First-principles data

Crystal; Space group; Case; Method; Calculated E_g [eV]
calcium peroxide; Immm; (100) biaxial strain, ε = -1.5%; PBEsol; 1.9